First-principles data

Crystal & Space group & Case & Method & Theoretical bandgap [eV] \\
\hline
Ca2CuF8 & C2/m & (010) plane strained biaxially by +3% & LC-ωPBE & 6.43 \\
LaLu5Ru4Ni2 & I4/mmm & - & r²SCAN+rVV10 & 0.00 \\